DFT results

scheelite-type thulium vanadate, Si-on-vanadium substitution by r2SCAN, against HSE06's band edges (remark: 4f levels left out) → depth of the defect's deepest level from the nearer band edge 1.21 eV, E<sub>A</sub> − E<sub>V</sub> 1.21 eV, classical energy barrier to non-radiative capture at the defect 0.89 eV